{"formula": "Pb6Sn2Te3SSe4", "sg": "Cm", "xc": "DFT-r2SCAN", "enthalpy of formation [eV/atom]": -0.5}
{"formula": "LaPtAuGa2", "sg": "P4/nmm", "xc": "PET-OMAD-S (machine-learned potential)", "enthalpy of formation [eV/atom]": -0.8}